In₆Pd₃Ba₂ in P6̄2m, hexagonal; r2SCAN; mean Bader basin volume V_Bader of Ba: 27.5 Å^3; mean Bader basin volume V_Bader of Pd: 26.4 Å^3; mean Bader basin volume V_Bader of In: 25.7 Å^3
Ir₅MgLa₂B₂ in P4/mbm, tetragonal; r2SCAN; mean Bader basin volume V_Bader of La: 17.1 Å^3; mean Bader basin volume V_Bader of Mg: 5.7 Å^3; mean Bader basin volume V_Bader of Ir: 20.9 Å^3; mean Bader basin volume V_Bader of B: 7.0 Å^3
C6H10Cl4CuN8 in P21/c; r2SCAN+rVV10; mean Bader basin volume V_Bader of Cu: 10.8 Å^3; mean Bader basin volume V_Bader of C: 7.9 Å^3; mean Bader basin volume V_Bader of N: 12.0 Å^3; mean Bader basin volume V_Bader of H: 5.3 Å^3; mean Bader basin volume V_Bader of Cl: 28.2 Å^3
Al₂Ni₆Er₃ in Im3̄m, cubic; r2SCAN; mean Bader basin volume V_Bader of Er: 17.3 Å^3; mean Bader basin volume V_Bader of Ni: 16.2 Å^3; mean Bader basin volume V_Bader of Al: 10.7 Å^3
Cm₄O₃Br₄ in Pmm2, orthorhombic; r2SCAN+rVV10; average QTAIM atomic volume of Cm: 20.4 Å^3; mean Bader basin volume V_Bader of O: 11.9 Å^3; mean Bader basin volume V_Bader of Br: 31.6 Å^3
BiInNi₆ in P4/mmm, tetragonal; r2SCAN; mean Bader basin volume V_Bader of Ni: 12.1 Å^3; mean Bader basin volume V_Bader of In: 14.2 Å^3; mean Bader basin volume V_Bader of Bi: 17.7 Å^3
Ag₉Hf in C2/m, monoclinic; r2SCAN; mean Bader basin volume V_Bader of Hf: 14.5 Å^3; mean Bader basin volume V_Bader of Ag: 17.9 Å^3
CdEuB₅O₁₀ in P2₁/c, monoclinic; r2SCAN; mean Bader basin volume V_Bader of Eu: 15.0 Å^3; mean Bader basin volume V_Bader of Cd: 13.9 Å^3; mean Bader basin volume V_Bader of B: 1.3 Å^3; mean Bader basin volume V_Bader of O: 12.7 Å^3
Cu₂RhNi in P4mm, tetragonal; r2SCAN; mean Bader basin volume V_Bader of Ni: 10.8 Å^3; mean Bader basin volume V_Bader of Rh: 14.4 Å^3; mean Bader basin volume V_Bader of Cu: 11.3 Å^3
Bi2IrSe4Cl in C2/m; r2SCAN+rVV10; mean Bader basin volume V_Bader of Bi: 22.9 Å^3; mean Bader basin volume V_Bader of Ir: 18.0 Å^3; mean Bader basin volume V_Bader of Se: 25.2 Å^3; mean Bader basin volume V_Bader of Cl: 26.2 Å^3
PaPdBr₆ in C2/m, monoclinic; r2SCAN+rVV10; mean Bader basin volume V_Bader of Pd: 19.7 Å^3; mean Bader basin volume V_Bader of Pa: 18.9 Å^3; mean Bader basin volume V_Bader of Br: 34.9 Å^3
NpY₂Cs₃S₆ in C2/m, monoclinic; r2SCAN+rVV10; mean Bader basin volume V_Bader of Cs: 35.4 Å^3; mean Bader basin volume V_Bader of Y: 14.8 Å^3; mean Bader basin volume V_Bader of Np: 21.3 Å^3; mean Bader basin volume V_Bader of S: 32.3 Å^3